Crystal; Symmetry; Functional; Remark; ΔE_mix vs. I4/mmm TiVNi2Si4 and I4/mmm TiVNi2Ge4 [meV/atom]
TiVNi2SiGe3; C2/m, No. 12; N12; doubtful: it includes the strain energy of another functional's geometry; 4.071